Calculated properties

PET-MAD-S 1.6 (machine-learned potential) gives Mg3ZnTe4 in P63mc a mixing enthalpy with respect to P63mc MgTe and P63mc ZnTe of 8.467 meV per atom. DFT-PBE predicts that MgZn3Te4 in P63mc has a mixing enthalpy with respect to P63mc MgTe and P63mc ZnTe of 10.62 meV per atom.